Computed values

## Al2Cu (space group P-3m1), neutral C interstitial, 27-atom cell, Cu-rich
SevenNet-0 (machine-learned potential) results
defect formation energy: 1.01 eV

## triclinic Na6LiAgS4 (space group P-1, No. 2), neutral missing S atom (next to 1 Li), relative to the pure elements, supercell of 24 atoms
PBEsol results
defect formation energy: 3.92 eV

## VTaNbC3 (space group P3m1), neutral V-on-Nb antisite, 24-atom cell, from the pure elements
PET-MAD-S 1.6 (machine-learned potential) results
defect formation energy: 0.36 eV

## SnGe3Te4 (space group Cm), neutral Te vacancy (site 1 of 3), 24-atom cell, from the pure elements
PBEsol results
defect formation energy: 1.87 eV

## InGaAlSb3 (space group P3m1), neutral F interstitial, 24-atom cell, from the pure elements
SevenNet-0 (machine-learned potential) results
defect formation energy: -2.37 eV

## B2 ZnAg, neutral B interstitial, Ag-rich limit, 32-atom supercell
PET-OMAD-S (machine-learned potential) results
defect formation energy: 2.53 eV

## Hf3Ge2 (space group P4/mbm), neutral Hf vacancy (4-fold site), 30-atom cell, Ge-rich
r²SCAN results
remark: doubtful: it includes the strain energy of another functional's geometry
defect formation energy: 1.77 eV

## orthorhombic Ru2CoNi3Al6 (space group Cmmm, No. 65), neutral C interstitial, relative to the pure elements, supercell of 36 atoms
AM05 results
remark: doubtful: it includes the strain energy of another functional's geometry
defect formation energy: 2.40 eV

## Hf4C3N (space group Pm-3m), neutral C vacancy, 32-atom cell, from the pure elements
PBE results
defect formation energy: 1.53 eV

## tetragonal TiTa2N3 (space group I4/mmm, No. 139), neutral Ti on the Ta site, relative to the pure elements, supercell of 30 atoms
PBEsol results
defect formation energy: -1.92 eV

## ZrTiSi4 (space group F222), neutral Ti-on-Zr antisite, 36-atom cell, from the pure elements
PBE results
defect formation energy: -0.04 eV

## orthorhombic GeSi5 (space group Imm2, No. 44), neutral native Ge interstitial, Ge-rich limit, 30-atom supercell
PBE results
remark: doubtful: it includes the strain energy of another functional's geometry
defect formation energy: 3.93 eV

## orthorhombic WMo (space group Imma, No. 74), neutral missing W atom, W-rich limit, 36-atom supercell
MACE-MPA-0 (machine-learned potential) results
defect formation energy: 3.11 eV

## orthorhombic Nb2CuAl (space group Pmmm, No. 47), neutral H interstitial, relative to the pure elements, supercell of 32 atoms
PBEsol results
defect formation energy: -0.54 eV

## rhombohedral potassium niobate, neutral missing K atom, relative to the pure elements, supercell of 35 atoms
PBE results
defect formation energy: 4.30 eV

## HgBa2CuO4 (space group P4/mmm), neutral Hg vacancy, 32-atom cell, from the pure elements
MACE-MPA-0 (machine-learned potential) results
defect formation energy: 1.28 eV

## rhombohedral GaBP2 (space group R3m, No. 160), neutral Ga on the P site (next to 3 B and 1 Ga), 28-atom supercell under +1.6% (0001) biaxial strain ({111} of the parent cubic lattice), pure-element chemical potentials
MACE-MPA-0 (machine-learned potential) results
defect formation energy: 0.50 eV

## α-titanium (space group P63/mmc, No. 194), neutral lattice vacancy, in-plane strain: +2.4% biaxial, plane: (0001), cell size: 36 atoms, μi = μi(pure element)
spline MEAM (force field) results
defect formation energy: 2.30 eV
measured: Ti (P63/mmc): vacancy formation energy 1.27 eV

## graphite (carbon) (space group P63/mmc, No. 194), neutral Li interstitial, relative to the pure elements, supercell of 48 atoms
r2SCAN+rVV10 results
remark: doubtful
defect formation energy: 0.06 eV

## tetragonal HfZr2TiO8 (space group I-4, No. 82), neutral missing Zr atom (4-fold site), relative to the pure elements, supercell of 24 atoms
MACE-MPA-0 (machine-learned potential) results
defect formation energy: 15.24 eV

## YCdInO4 (space group R3m), neutral O interstitial, 28-atom cell, from the pure elements
LDA results
defect formation energy: 0.07 eV

## rhombohedral HfNb2TiSi4 (space group R3m, No. 160), neutral missing Si atom (next to 3 Hf and 3 Ti), relative to the pure elements, supercell of 32 atoms
r²SCAN results
defect formation energy: 1.92 eV

## Hf3S5Se (space group P3m1), neutral Hf interstitial, 36-atom cell, from the pure elements
PBE+D3(BJ) results
remark: doubtful
defect formation energy: -1.51 eV

## trigonal Sn2GeSi (space group P3m1, No. 156), neutral native Ge interstitial, relative to the pure elements, supercell of 32 atoms
LAK results
remark: doubtful: it includes the strain energy of another functional's geometry
defect formation energy: 3.11 eV